| formula | symmetry | case | functional | remark | result |
|---|---|---|---|---|---|
| hexagonal HfWN2 | #187 | - | vdW-DF-cx | doubtful: it includes the strain energy of another functional's geometry | enthalpy of formation -1.3 eV/atom |
| monoclinic Mg5ZnO6 | #12 | neutral magnesium vacancy (V_Mg) (site 3 of 3), 24-atom cell, from the pure elements | DFT (LDA) | doubtful: it includes the strain energy of another functional's geometry | formation energy E_f 8.4 eV |
| monoclinic TlAlBr4 | #12 | - | vdW-DF-cx | doubtful | directional harmonic mean hole mass ⟨1/m_h*⟩⁻¹ 1.216 mₑ |
| rhombohedral CdSiSeTe2 | #160 | two-dimensional crystal, 1 layer | optB88-vdW | - | cleavage energy 0.4 J/m² |
| cubic RuCoAl2 | #225 | germanium substituting for aluminum (Ge_Al), 1 in 16 | DFT-PBEsol | doubtful | substitutional energy 0.3 eV |
| monoclinic ordered Al0.7In0.1Ga0.2P | #6 | - | DFT-PBE | - | enthalpy of formation -0.5 eV/atom |
| cubic perovskite BaMoO3 | - | - | WC | - | electronic DOS in a window of about ±0.4 eV centered on the Fermi energy 0.368 states/eV per atom |
| tetragonal Y3Au2(1 0 0) surface | #127 | 4.0 Å film | DFT-r2SCAN | - | work function Φ 3.2 eV |
| gamma-HMnO2 | P21/c | neutral O vacancy (3-fold site), 32-atom cell | r2SCAN+rVV10 | - | net spin magnetization integrated over the cell 0.000 Bohr magnetons; max. atomic spin moment m_s 3.777 Bohr magnetons |
| ScVSi2 | Pmn21 | (100) surface, 7.2 Å film | DFT-PBE | - | surface energy σ 1.7 J/m² |
| InGa2AlO6 | Cm | - | HSE06@PBE | - | calculated largest E_g near the Fermi energy 3.240 eV; calculated ε(lowest unoccupied) − ε(highest occupied) 3.240 eV |
| cadmium gallate spinel | - | neutral oxygen vacancy (V_O), 28-atom cell, from the pure elements | DFT-r2SCAN | - | formation energy E_f 4.3 eV |
| trigonal TiTaNb2N4 | #156 | - | DFT-r2SCAN | - | electronic DOS in a window of about ±0.4 eV centered on the Fermi energy 0.367 states/eV per atom |
| Pt4SSe3Te4 | P3m1 | As substituting for Te (site 2 of 4), 25% As | PBE+D3(BJ) | - | unit-cell edge length a 3.851 angstrom; lattice parameter c 19.35 angstrom; avg. dopant–NN distance (3 neighbors) 2.539 angstrom; volumetric strain based on volume per atom -2.992 % |
| monoclinic Hf2CN | #10 | neutral hafnium vacancy (V_Hf) (site 4 of 4), 24-atom cell, from the pure elements | SevenNet-l3i5 (machine-learned potential) | - | formation energy E_f 5.5 eV |
| tetragonal TiNbCN | #119 | - | MS2 | doubtful: it includes the strain energy of another functional's geometry | ΔE_mix vs. P4/mmm TiNbN2 and P4/mmm TiNbC2 -33.06 meV atom⁻¹ |
| orthorhombic TiTaSi4 | #38 | neutral silicon vacancy (V_Si) (site 4 of 4), 30-atom cell | DFT-PBE | - | electronic DOS in a window of about ±0.4 eV centered on the Fermi energy 0.307 states/eV per atom |
| tetragonal RuO2 (ruthenium(IV) oxide) | #136 | (0 0 1) slab, 7.7 Å film | MACE-MPA-0 (machine-learned potential) | - | surface energy σ 1.7 J/m² |
| tetragonal ordered GaAs0.5P0.5 | #115 | neutral gallium vacancy (V_Ga) (next to 4 P), 32-atom cell, from the pure elements | DFT (LDA) | - | formation energy E_f 4.0 eV |
| trigonal ordered Cd0.5Hg0.5S0.5Te0.5(11-20) surface | #156 | 8.7 Å film | DFT (LDA) | - | conduction band minimum below the vacuum level 4.6 eV |
| rhombohedral HgIn(11-20) surface | #166 | 5.6 Å film | DFT-PBE | - | work function Φ 4.1 eV |
| HfNF | Pmn21 | - | optB88-vdW | - | electron band mass 1.07 mₑ |
| D019 Zr3Al(0001) surface | - | 7.5 Å film | DFT-r2SCAN | - | electronic DOS in a window of about ±0.2 eV centered on the Fermi energy 1.636 states/eV per atom |
| monoclinic ordered In4Se0.5S2.5 | #10 | - | DFT (LDA) | - | ρ_calc 5.660 g cm⁻³; avg. NN distance r_NN 2.590 angstrom; unit-cell edge length a 11.96 angstrom; lattice constant b 3.908 angstrom; lattice parameter c 14.53 angstrom; angle between the a and c axes of the conventional cell 90.11 deg |
| tetragonal Ti2Cd | #139 | - | AM05 | - | electronic DOS in a window of about ±0.4 eV centered on the Fermi energy 0.765 states/eV per atom |
| cubic LaAu2Sn(1 1 0) surface | #225 | 7.7 Å film | DFT-PBE | - | work function Φ 3.8 eV |
| monoclinic ordered CdS0.25Se0.75(0 1 0) surface | #8 | 10.8 Å film | Stillinger-Weber (force field) | - | surface energy σ 0.8 J/m² |
| zinc-blende aluminum phosphide | #216 | neutral aluminum vacancy (V_Al), 32-atom cell | DFT-PBEsol | doubtful: the moment doesn't fit the electron count, so bands are partly filled on this k-mesh | net spin magnetization integrated over the cell 1.889 Bohr magnetons; max. atomic spin moment m_s 0.140 Bohr magnetons |
| LiNiP2O7 | C2 | neutral O vacancy (site 2 of 4), 33-atom cell, from the pure elements | DFT-PBEsol | - | formation energy E_f 1.3 eV |
| InAlSb2 | R3m | (11-20) surface, 6.8 Å film | revTPSS | - | valence band maximum below the vacuum level 4.8 eV |
| rhombohedral VHfTaSe6 | #146 | - | PBE+D3(BJ) | - | calculated band gap 0.0 eV |
| trigonal ordered CdS0.5Se0.5 | #156 | - | Stillinger-Weber (force field) | - | mean atomic volume 26 A^3/atom |